DFT results

## amorphous InGaZnO4 of low density (5.53 g/cm³), In atom (bonded to 5 O; to 6 O without the defect; 2.61 Å from the defect) at an O vacancy (charge 0; the missing O was bonded to 2 In, 1 Ga and 1 Zn; nearest metals Zn at 1.5 Å, Ga at 1.6 Å, In at 2.3 Å, In at 2.6 Å and Zn at 3.8 Å)
r2SCAN meta-GGA results
remark: not checked against measurements; a learned potential made the glass; with the core hole its sign may differ
initial-state In 1s binding-energy shift (relative to its element's mean in the defect-free film): -0.10 eV
initial-state In 1s binding-energy shift (relative to the same atom without the defect): 0.13 eV